Calculated properties

compound & case & functional & remark & result \\
\hline
clean Si(111) 2×2, adatom/rest-atom reconstructed & In atom (in CH3In; bonded to C, and to 2 Si of the surface) of reacted InMe3 (split into CH3In (on Si) and 2 × CH3 (on Si)), adsorbate coverage of 0.65 per nm² & HSE06 ΔSCF on r2SCAN+rVV10 geometries & not checked against measurements; the real surface's full reconstruction is left out; other products may be lower & In 3d5/2 chemical shift with respect to In bonded to 3 C in trimethylindium (TMI) vapor -1.91 eV \\
Ti-O bond breaking by HF(aq) in TiO2 modeled as a Ti(OH)3-OTi(OH)3 cluster & no further explicit waters, etchant at 1 mol/L, an alternative to the lowest path found, a path on which the metal first binds the new group & ωB97M-V/C-PCM//B3LYP-D4 & this method missed its lab check; the metal has fewer neighbors than in many solids, so may react far more easily than its film; the metal may hold too few waters; ωB97M-V's barriers on metals are below measured ones; forms with a further bridge, which can be much lower, were left out & largest free energy barrier at 25 °C measured from the reactants or any preceding minimum 80.5 kJ mol⁻¹ \\